DFT results

formula; symmetry; functional; mean plasma frequency [eV]
ZrTiNi₆; #194; r²SCAN, from the Fermi surface; 2.44
NiRu₄Al₅; #83; r²SCAN, from the Fermi surface; 5.12
ScCoSi; #62; r²SCAN, from the Fermi surface; 1.32
TaIr₂; #62; r²SCAN, from the Fermi surface; 3.72
Co₂BeAl; #225; r²SCAN, from the Fermi surface; 5.87
Mn₂Al; #139; r²SCAN, from the Fermi surface; 4.08
Zr₂IrAl₃; #194; r²SCAN, from the Fermi surface; 3.10
NiRu₂Al₃; #65; r²SCAN, from the Fermi surface; 4.93
MoAlSi; Fdd2; r²SCAN, from the Fermi surface; 2.17
TiTaAl₂; #59; r²SCAN, from the Fermi surface; 3.96
BaCo₂Si₂; #139; r²SCAN, from the Fermi surface; 3.02
Ta₈Ni₃Al₁₃; #166; r²SCAN, from the Fermi surface; 2.41